Calculated properties

r²SCAN gives the F–Al complex (F_O–Al_Y) in cubic Y₂O₃ (charge -1, C1 symmetry, atom: the defect's Al, with 3 O and 3 Y as neighbours) (remark: the structure may be metastable in r2SCAN) a single-atom (Einstein) wavenumber (stiffest axis, with all other atoms held) of 452 cm-1, a single-atom (Einstein) wavenumber (middle axis, with all other atoms held) of 437 cm-1 and a single-atom (Einstein) wavenumber (softest axis, with all other atoms held) of 351 cm-1. r²SCAN predicts that Si on Zr's site next to Si on Zr's site in monoclinic ZrO2 (space group P21/c) (charge +1, C1 symmetry, atom: the defect's Si with the longer distance to its nearest O, with 6 O as neighbours) has a single-atom (Einstein) wavenumber (stiffest axis, with all other atoms held) of 491 cm-1, a single-atom (Einstein) wavenumber (middle axis, with all other atoms held) of 466 cm-1 and a single-atom (Einstein) wavenumber (softest axis, with all other atoms held) of 381 cm-1. r²SCAN gives the H–vacancy complex (Hᵢ–Vac_O) in wurtzite BeO (space group P6₃mc, No. 186) (charge -3, C1 symmetry, atom: the defect's H, with 2 Be as neighbours) a single-atom (Einstein) wavenumber (stiffest axis, with all other atoms held) of 2027 cm-1, a single-atom (Einstein) wavenumber (middle axis, with all other atoms held) of 1685 cm-1 and a single-atom (Einstein) wavenumber (softest axis, with all other atoms held) of 1174 cm-1. r²SCAN gives the N–Sc complex (Nᵢ–Sc_Al) in wurtzite AlN (charge -1, Cs symmetry, atom: the defect's N, with 1 N, 2 Al and 1 Sc as neighbours) a single-atom (Einstein) wavenumber (stiffest axis, with all other atoms held) of 927 cm-1, a single-atom (Einstein) wavenumber (middle axis, with all other atoms held) of 564 cm-1 and a single-atom (Einstein) wavenumber (softest axis, with all other atoms held) of 508 cm-1. r²SCAN predicts that the vacancy–Be complex (Vac_As–Be_Al) in zinc-blende AlAs (space group F4̄3m, No. 216) (charge -1, Cs symmetry, atom: the defect's Be, with 3 As as neighbours) has a single-atom (Einstein) wavenumber (stiffest axis, with all other atoms held) of 529 cm-1, a single-atom (Einstein) wavenumber (middle axis, with all other atoms held) of 526 cm-1 and a single-atom (Einstein) wavenumber (softest axis, with all other atoms held) of 292 cm-1. r²SCAN predicts that B on C's site next to interstitial C in C (space group Fd-3m) (charge 0, C1 but nearly Cs symmetry, atom: the defect's C, with 2 C and 1 B as neighbours) has a single-atom (Einstein) wavenumber (stiffest axis, with all other atoms held) of 1672 cm-1, a single-atom (Einstein) wavenumber (middle axis, with all other atoms held) of 975 cm-1 and a single-atom (Einstein) wavenumber (softest axis, with all other atoms held) of 352 cm-1. r²SCAN predicts that the Ti–Si complex (Ti_Si–Si_C) in 4H-SiC (space group P6₃mc, No. 186) (4H polytype, charge 0, C3v symmetry, atom: the defect's Si, with 3 Si and 1 Ti as neighbours) has a single-atom (Einstein) wavenumber (stiffest axis, with all other atoms held) of 475 cm-1, a single-atom (Einstein) wavenumber (middle axis, with all other atoms held) of 473 cm-1 and a single-atom (Einstein) wavenumber (softest axis, with all other atoms held) of 471 cm-1. r²SCAN predicts that P on N's site next to P on N's site in wurtzite GaN (space group P63mc) (charge +2, Cs symmetry, atom: the defect's P, with 4 Ga and 1 P as neighbours) has a single-atom (Einstein) wavenumber (stiffest axis, with all other atoms held) of 428 cm-1, a single-atom (Einstein) wavenumber (middle axis, with all other atoms held) of 411 cm-1 and a single-atom (Einstein) wavenumber (softest axis, with all other atoms held) of 260 cm-1. r²SCAN gives C on O's site next to a vacancy of O in HfO2 (space group Pca21) (charge -4, at a 3-fold site of O, C1 symmetry, atom: the defect's C, with 4 Hf as neighbours) a single-atom (Einstein) wavenumber (stiffest axis, with all other atoms held) of 805 cm-1, a single-atom (Einstein) wavenumber (middle axis, with all other atoms held) of 718 cm-1 and a single-atom (Einstein) wavenumber (softest axis, with all other atoms held) of 461 cm-1. RPBE at r²SCAN's lattice predicts that the Si–Ga complex (Si_Al–Ga_Al) in theta-Al₂O₃ (space group C2/m, No. 12) (charge +1, C1 symmetry, atom: the defect's Si, with 4 O as neighbours) has a single-atom (Einstein) wavenumber (stiffest axis, with all other atoms held) of 666 cm-1. RPBE predicts that O on N's site next to O on N's site in h-BN (space group P63/mmc) (at the measured lattice, charge -1, C1 symmetry, atom: the defect's O with the shorter distance to its nearest B, with 2 B as neighbours) has a single-atom (Einstein) wavenumber (stiffest axis, with all other atoms held) of 941 cm-1. r²SCAN predicts that a P dopant on a Se site in 2H-WSe₂ (2H polytype, at the measured lattice, charge 0, C3v symmetry, atom: the defect's P, with 3 W as neighbours) has a single-atom (Einstein) wavenumber (stiffest axis, with all other atoms held) of 345 cm-1, a single-atom (Einstein) wavenumber (middle axis, with all other atoms held) of 341 cm-1 and a single-atom (Einstein) wavenumber (softest axis, with all other atoms held) of 336 cm-1.